Task: estimate the HSE06+D3(BJ)//r²SCAN+rVV10 result for a 4-atom Ru cluster on monolayer WSe2 (lowest form found, unreacted with the surface) (remark: the same calculation in r2SCAN+rVV10 missed its lab check; rests on an intact structure that is metastable against reacting with the surface).
Answer: energy to split into adsorbed clusters of 2 and 2 atoms 2.37 eV